Computed values

Compound; Symmetry; Theory; Energy of formation [eV per atom]
NaBi(IO3)4; Cc, #9; r2SCAN+rVV10; -0.71
LuCo2Ge2; I4/mmm; DFT-r2SCAN; -0.50
Mn2Fe2BeB4; Immm, #71; DFT-r2SCAN; -0.29
CaSmCuCoO6; Cm, #8; DFT-r2SCAN; -2.10